Calculated properties

According to r2SCAN meta-GGA, Be$_{17}$Hf$_2$ (space group R-3m, #166) has a R(450 nm) of 47 %, a R(550 nm) of 50 %, a R(633 nm) of 53 % and a R(650 nm) of 53 %.
At the r2SCAN meta-GGA level, Ni$_8$RuS$_8$ (space group Fm-3m, #225) shows a R(450 nm) of 58 %, a R(550 nm) of 56 %, a R(633 nm) of 56 % and a R(650 nm) of 55 %.
According to r2SCAN meta-GGA, Ag$_2$F$_6$Rb$_3$ (space group I4/mmm, #139) has a R(450 nm) of 2 %, a R(550 nm) of 3 %, a R(633 nm) of 5 % and a R(650 nm) of 6 %.
According to r2SCAN meta-GGA, LaZn (space group Pnma, #62) has a R(450 nm) of 60 %, a R(550 nm) of 66 %, a R(633 nm) of 64 % and a R(650 nm) of 63 %.
At the r2SCAN meta-GGA level, Co$_2$PdZr$_8$ (space group C2/m, #12) shows a R(450 nm) of 53 %, a R(550 nm) of 53 %, a R(633 nm) of 56 % and a R(650 nm) of 57 %.
According to r2SCAN+rVV10, Ca2RhAl (space group R3m) has a R(450 nm) of 53 %, a R(550 nm) of 50 %, a R(633 nm) of 52 % and a R(650 nm) of 52 %.
At the r2SCAN+rVV10 level, As$_3$Ba$_2$Pt (space group Fmmm, #69) shows a R(450 nm) of 42 %, a R(550 nm) of 41 %, a R(633 nm) of 41 % and a R(650 nm) of 42 %.
According to r2SCAN meta-GGA, YPt5 (space group P6/mmm) has a R(450 nm) of 59 %, a R(550 nm) of 66 %, a R(633 nm) of 64 % and a R(650 nm) of 64 %.
According to r2SCAN meta-GGA, B$_4$Co$_4$HfZr (space group P4/mmm, #123) has a R(450 nm) of 48 %, a R(550 nm) of 56 %, a R(633 nm) of 61 % and a R(650 nm) of 61 %.
At the r2SCAN meta-GGA level, LiSe$_5$Y$_4$ (space group I4/m, #87) shows a R(450 nm) of 8 %, a R(550 nm) of 10 %, a R(633 nm) of 48 % and a R(650 nm) of 54 %.
According to r2SCAN meta-GGA, Ga$_4$LaRhRu$_2$ (space group R-3m, #166) has a R(450 nm) of 47 %, a R(550 nm) of 47 %, a R(633 nm) of 49 % and a R(650 nm) of 49 %.
At the r2SCAN meta-GGA level, La$_2$SnZn$_2$ (space group P4/mbm, #127) shows a R(450 nm) of 54 %, a R(550 nm) of 62 %, a R(633 nm) of 62 % and a R(650 nm) of 61 %.
According to r2SCAN meta-GGA, Co$_2$PdY$_3$ (space group P4/mmm, #123) has a R(450 nm) of 46 %, a R(550 nm) of 50 %, a R(633 nm) of 49 % and a R(650 nm) of 50 %.
At the r2SCAN meta-GGA level, Ir3B2 (space group Fdd2) shows a R(450 nm) of 47 %, a R(550 nm) of 50 %, a R(633 nm) of 55 % and a R(650 nm) of 56 %.
According to r2SCAN meta-GGA, EuPd2Al3 (space group P6/mmm) has a R(450 nm) of 49 %, a R(550 nm) of 57 %, a R(633 nm) of 63 % and a R(650 nm) of 65 %.
At the r2SCAN meta-GGA level, CuPtSr$_2$ (space group P2$_1$/m, #11) shows a R(450 nm) of 41 %, a R(550 nm) of 46 %, a R(633 nm) of 50 % and a R(650 nm) of 49 %.
At the r2SCAN meta-GGA level, AuGeHo (space group P6$_3$mc, #186) shows a R(450 nm) of 61 %, a R(550 nm) of 61 %, a R(633 nm) of 56 % and a R(650 nm) of 55 %.
According to r2SCAN meta-GGA, Ge$_2$Ni$_6$Sb (space group P-62m, #189) has a R(450 nm) of 39 %, a R(550 nm) of 52 %, a R(633 nm) of 57 % and a R(650 nm) of 58 %.
According to r2SCAN meta-GGA, InMg$_2$Ni (space group P4/mmm, #123) has a R(450 nm) of 73 %, a R(550 nm) of 63 %, a R(633 nm) of 70 % and a R(650 nm) of 71 %.
According to r2SCAN meta-GGA, B$_4$MnNb (space group P6/mmm, #191) has a R(450 nm) of 46 %, a R(550 nm) of 52 %, a R(633 nm) of 55 % and a R(650 nm) of 55 %.
According to r2SCAN meta-GGA, Ag$_3$La$_4$Zn$_2$ (space group P-3m1, #164) has a R(450 nm) of 55 %, a R(550 nm) of 64 %, a R(633 nm) of 64 % and a R(650 nm) of 64 %.
According to r2SCAN meta-GGA, Ir$_6$NiW$_5$ (space group Immm, #71) has a R(450 nm) of 60 %, a R(550 nm) of 62 %, a R(633 nm) of 63 % and a R(650 nm) of 64 %.
At the r2SCAN+rVV10 level, Ca2LaZn2Si2 (space group R-3m) shows a R(450 nm) of 43 %, a R(550 nm) of 46 %, a R(633 nm) of 48 % and a R(650 nm) of 48 %.
According to r2SCAN meta-GGA, Mg6ZnIn2 (space group P-62m) has a R(450 nm) of 82 %, a R(550 nm) of 80 %, a R(633 nm) of 80 % and a R(650 nm) of 80 %.